{"formula": "orthorhombic TlPbBr3", "sg": "No. 63", "case": "(110) slab, 12.4 Å slab", "xc": "r²SCAN+rVV10", "EA [eV]": 3.35}
{"formula": "tetragonal HfMoO4", "sg": "No. 141", "case": "(110) slab, 5.3 Å slab", "xc": "DFT-r2SCAN", "EA [eV]": 3.00}